{"formula": "ScPd", "sg": "Pm-3m, cubic", "case": "after r2SCAN structural relaxation", "xc": "PBEsol + Boltzmann transport with a constant mean free path", "remark": "not checked against measurements", "relative resistivity change in a transverse magnetic field (orbital effect, averaged over three axes, B times mean free path of 100 T nm) [%]": 0.51, "relative resistivity change in a transverse magnetic field (orbital effect, averaged over three axes, B times mean free path of 1000 T nm) [%]": 14, "relative resistivity change from orbital motion in a longitudinal magnetic field, averaged over three axes at Bℓ = 100 T nm [%]": 0.37, "relative resistivity change from orbital motion in a longitudinal magnetic field, averaged over three axes at Bℓ = 1000 T nm [%]": 9.0}